Computed values

compound; space group; functional; mean distance from the K site to its 6 nearest neighbours [Å]
Cr1 K1 O2; C2/m; DFT-PBE; 2.652